We ran r²SCAN+U on SrLaScTiO6 (Pc) and found that its enthalpy of formation is -3.69 eV per atom.
When tetragonal HfNa2GeO5 (P4/nmm, no. 129) is calculated with DD-RSH-CAM with spin-orbit coupling, the calculated bandgap is 8.05 eV.